Compound  Symmetry  Case  Functional  Result
PtAg7  Fm-3m  -  MACE-MPA-0 (machine-learned potential)  K0 99 GPa
In6NSb2PAs2  Cm  +1.2% biaxial strain in the (001) plane  MACE-MPA-0 (machine-learned potential)  strain-induced change in total energy 1.853 meV per atom; avg. in-plane stress (+ = tension) 0.872 GPa